Task: estimate the DFT-r2SCAN result for tetragonal LiScF4 (lithium scandium tetrafluoride) (space group I4/mcm, #140).
Answer: shear modulus 40 GPa and Young's modulus 107 GPa